[PBE] SnSi5 (P2/m): lattice constant a = 5.651 Å, lattice constant b = 3.994 Å, lattice constant c = 12.01 Å, density = 3.176 g/cm³, mean distance to the nearest neighbour = 2.407 Å, β of the conventional cell = 90.20 °